PBEsol predicts that a (100)-oriented Ni2Au surface (C2/m, monoclinic) (d_slab = 19.6 Å) has a magnetic moment of 0.37 μ_B/atom.